## Ga2AlAsNP in C2221
PBE+D3(BJ) results
remark: doubtful: it includes the strain energy of another functional's geometry
enthalpy of mixing ΔH_mix from the I-4m2 end members Ga₂AlAs₂P and Ga₂AlN₂P: 39.39 meV/atom